r²SCAN-D4/SMD//B3LYP-D4 with no outer waters predicts that the combined e⁻ and H⁺ addition to [WO$_2$Cl(OH)$_3$]²⁻ forming [WOCl(OH)$_4$]²⁻ in aqueous solution (remark: the same calculation in ωB97M-V/SMD missed its lab check; the method's mean absolute error on like measurements is 0.26 V) has a standard redox potential (vs. SHE) of -0.94 V.
PBE0-D3(BJ)/SMD//B3LYP-D4 with no outer waters and a literature proton hydration energy predicts that the electrode reaction [WO$_2$F$_4$]²⁻ + e⁻ ⇄ [WO$_2$F$_4$]³⁻ (aqueous) (remark: the same calculation in ωB97M-V/SMD missed its lab check; the method's mean absolute error on like measurements is 0.38 V) has a standard redox potential (vs. SHE) of -2.16 V.
PBE0-D3(BJ)/SMD//B3LYP-D4 with 12 explicit outer waters predicts that the half-cell reaction [TiCl(OH)$_4$(H$_2$O)]⁻(aq) + H⁺(aq) + e⁻ ⇌ [TiCl(OH)$_3$(H$_2$O)$_2$]⁻(aq) (remark: the method's mean absolute error on like measurements is 0.19 V) has a standard redox potential (vs. SHE) of -0.15 V.
r²SCAN-D4/SMD//B3LYP-D4 with 12 explicit outer waters predicts that the half-cell reaction [TiF$_2$(OH)$_3$(H$_2$O)]⁻(aq) + H⁺(aq) + e⁻ ⇌ [TiF$_2$(OH)$_2$(H$_2$O)$_2$]⁻(aq) (remark: the method's mean absolute error on like measurements is 0.30 V) has a standard redox potential (vs. SHE) of -0.74 V.
PBE0-D3(BJ)/SMD//B3LYP-D4 with 12 explicit outer waters predicts that the electrode half-reaction [WOF$_3$(H$_2$O)$_2$] + H⁺ + e⁻ = [WF$_3$(OH)(H$_2$O)$_2$] in water (remark: the method's mean absolute error on like measurements is 0.19 V) has a standard redox potential (vs. SHE) of -0.78 V.
PBE0-D3(BJ)/SMD//B3LYP-D4 with 12 explicit outer waters gives the aqueous half-reaction [CuF4(H2O)2]⁻ + e⁻ ⇌ [CuF4(H2O)]²⁻ + H2O (remark: the method's mean absolute error on like measurements is 0.19 V) a standard redox potential (vs. SHE) of 2.45 V.
ωB97M-V/C-PCM//B3LYP-D4 with no outer waters gives the half-cell reaction [WOF$_3$(OH)(H$_2$O)]⁻(aq) + H⁺(aq) + e⁻ ⇌ [WF$_3$(OH)$_2$(H$_2$O)]⁻(aq) (remark: the same calculation in ωB97M-V/SMD missed its lab check; a species may have a lower form) a standard redox potential (vs. SHE) of -1.09 V.
ωB97M-V/C-PCM//B3LYP-D4 with no outer waters and a literature proton hydration energy predicts that the aqueous half-reaction [Ti(NH3)(H2O)6]⁴⁺ + e⁻ ⇌ [Ti(NH3)(H2O)5]³⁺ + H2O (remark: the same calculation in ωB97M-V/SMD missed its lab check) has a standard redox potential (vs. SHE) of 3.19 V.
LC-ωPBE-D3(BJ)/SMD//B3LYP-D4 with no outer waters gives the aqueous half-reaction [WOF5(OH)]²⁻ + H⁺ + e⁻ ⇌ [WOF5]²⁻ + H2O (remark: the same calculation in ωB97M-V/SMD missed its lab check; the method's mean absolute error on like measurements is 0.44 V) a standard redox potential (vs. SHE) of 0.57 V.
r²SCAN-D4/SMD//B3LYP-D4 with no outer waters gives the cathodic half-reaction [PtCl(OH)$_5$]²⁻ + 2 H⁺ + 2 e⁻ → [PtCl(OH)$_3$]²⁻ + 2 H$_2$O in aqueous medium (remark: the same calculation in ωB97M-V/SMD missed its lab check; the method's mean absolute error on like measurements is 0.26 V) a standard redox potential (vs. SHE) of 0.65 V.
PBE0-D3(BJ)/SMD//B3LYP-D4 with 12 explicit outer waters predicts that the aqueous half-reaction [WO2F2(OH)(H2O)]⁻ + H⁺ + e⁻ ⇌ [WOF2(OH)2]⁻ + H2O (remark: the method's mean absolute error on like measurements is 0.19 V) has a standard redox potential (vs. SHE) of -0.55 V.
PBE0-D3(BJ)/SMD//B3LYP-D4 with 12 explicit outer waters gives the aqueous half-reaction [Fe(C10H12N2O8)(H2O)]⁻ + e⁻ ⇌ [Fe(C10H12N2O8)]²⁻ + H2O (ligand, in any protonation state: ethylenediaminetetraacetate) (remark: the method's mean absolute error on like measurements is 0.19 V) a standard redox potential (vs. SHE) of 0.19 V.
DLPNO-CCSD(T)/CBS//B3LYP-D4 plus ωB97M-V/SMD solvation with no outer waters gives the half-cell reaction [GeF(OH)$_4$]⁻ + 2 H⁺ + 2 e⁻ ⇌ [GeF(OH)$_2$]⁻ + 2 H$_2$O (aqueous) (remark: the same calculation in ωB97M-V/SMD missed its lab check; the method's mean absolute error on like measurements is 0.29 V) a standard redox potential (vs. SHE) of -0.08 V.
LC-ωPBE-D3(BJ)/SMD//B3LYP-D4 with no outer waters and a literature proton hydration energy gives the aqueous half-reaction [TiCl(OH)3(H2O)2] + e⁻ ⇌ [TiCl(OH)3(H2O)2]⁻ (remark: the same calculation in ωB97M-V/SMD missed its lab check; the method's mean absolute error on like measurements is 0.44 V) a standard redox potential (vs. SHE) of -0.74 V.
ωB97M-V/SMD//B3LYP-D4 with 12 explicit outer waters predicts that the aqueous half-reaction [WOF(OH)3]⁻ + H2O + e⁻ ⇌ [WF(OH)5]²⁻ (remark: the method's mean absolute error on like measurements is 0.19 V) has a standard redox potential (vs. SHE) of -1.28 V.